First-principles data

MS2 gives ScRh2NiB (P4/mmm) (remark: doubtful: it includes the strain energy of another functional's geometry) a formation energy of -0.7 eV/atom.
PET-MAD-S 1.6 (machine-learned potential) gives BaCaAg4Ge4 (P4/mmm) ((1+1) SL) a bulk modulus of 67 GPa.
r2SCAN meta-GGA gives Zr2PtCo3Si2Ge2 (Pmm2) ((1+1) SL) a calculated band gap of 0.0 eV.
SevenNet-l3i5 (machine-learned potential) predicts that Zr3N (R-3c) has an elastic constant C44 of 47.73 GPa, a highest zone-centre vibration of the computed cell of 395.5 cm⁻¹, a Poisson's ratio (Hill average) of 0.346, a longitudinal speed of sound in a polycrystal of 5.539 km/s, a transverse speed of sound in a polycrystal of 2.691 km/s and an elastic Debye temperature of 340.5 K.
WC predicts that Zr2WGe2 (P4/mbm) has a density of states within about 0.4 eV of the Fermi level of 0.367 states/eV per atom.
DFT (PBEsol) gives Ta4FeCo (I422) a formation energy of -0.2 eV/atom.
r2SCAN meta-GGA predicts that Sc3SiS2 (Immm) has a density of 3.361 g/cm³, a mean distance to the nearest neighbour of 2.646 Å, a lattice constant a of 3.739 Å, a lattice constant b of 5.301 Å, a lattice constant c of 11.32 Å and a mean distance from Si to its 6 nearest neighbours of 2.644 Å.
rMS-RPBEl predicts that Pd3Pt3Cu4 (P2/m) ((1+1) SL) has a density of states within about 0.4 eV of the Fermi level of 0.834 states/eV per atom.